DFT results

Pm-3m YZn(111) on P63/mmc Hf(0001) by r2SCAN+rVV10 => W_sep 3.06 J m⁻², smallest cross-interface atomic separation 2.78 Å, contact potential difference (CPD) -0.815 eV
rhombohedral B6As(10-11)/cubic YNiBi(110) stack by r2SCAN+rVV10 => W_sep 2.50 J m⁻², smallest cross-interface atomic separation 2.07 Å, interfacial dipole shift 1.27 eV
orthorhombic OsP2(101)/monoclinic Ga2O3(100) stack, coincidence cell 2 by r2SCAN+rVV10 => W_sep 0.756 J m⁻², smallest cross-interface atomic separation 2.52 Å, interfacial dipole shift 0.568 eV
orthorhombic AlInN2(100) [wurtzite (11-20)]/monoclinic Lu2WO6(100) stack by r2SCAN+rVV10 => W_sep 1.89 J m⁻², smallest cross-interface atomic separation 1.79 Å, interfacial dipole shift 0.830 eV
C2/m Ni3Sn4(20-1) on P6/mmm NbAu2(11-20) by r2SCAN+rVV10 => W_sep 2.78 J m⁻², smallest cross-interface atomic separation 2.54 Å, contact potential difference (CPD) -0.748 eV
cubic CsCl(110)/monoclinic Ga2O3(100) stack by r2SCAN+rVV10 => W_sep 0.572 J m⁻², smallest cross-interface atomic separation 2.58 Å, interfacial dipole shift -1.29 eV
Fm-3m PbF2(110) on P63/mmc MoSe2(0001) by r2SCAN+rVV10 => W_sep 0.263 J m⁻², smallest cross-interface atomic separation 3.37 Å, interfacial dipole shift 0.0590 eV
Cmcm NiB(010) on Fm-3m GeTe(100) by r2SCAN+rVV10 (remark: this method failed a lab check: work of separation) => W_sep 1.37 J m⁻²